Al1 N1, Ta_{Al} defect, charge -1, spin 3/2, about Cs symmetry, nucleus: Al with 4 N at 1.85 to 1.92 Å, 2.93 Å from the atom with the most spin, mean of 2 alike by HSE06 hybrid DFT (remark: sensitive to the k-mesh; the isotropic part lacks core polarization) → principal ²⁷Al hyperfine coupling of smallest magnitude 6.69 MHz, intermediate-magnitude principal value of the ²⁷Al hyperfine tensor 7.54 MHz, largest-magnitude principal value of the ²⁷Al hyperfine tensor 7.95 MHz